First-principles data

Q: What does CCSD(T)//ωB97X-D3(BJ) give for the gas-phase ion-pair formation e⁻ + Ge(OH)(OiPr) → Ge(OiPr)⁺ + OH⁻ + e⁻ (remark: not checked against measurements)?
A: The thermodynamic threshold energy at 0 K is 9.07 eV.

Q: What does DFT (r2SCAN) give for an O atom (bonded to 3 In and 1 Zn; 3.03 Å from the defect) at an O vacancy (charge +2; the missing O was bonded to 3 In and 1 Ga; nearest metals Ga at 2.1 Å, In at 2.4 Å, In at 2.4 Å, In at 2.6 Å and In at 3.1 Å) in a-InGaZnO4 (low density, 5.53 g/cc) (remark: not checked against measurements; a learned potential made the glass; without the cell's charged background, about 0.2 eV higher per unit of positive charge; with the core hole its sign may differ)?
A: The O 1s BE shift (initial state only) vs. mean O BE of the defect-free film is 0.60 eV and the initial-state oxygen 1s core-electron binding energy minus that of the same atom without the defect is 0.19 eV.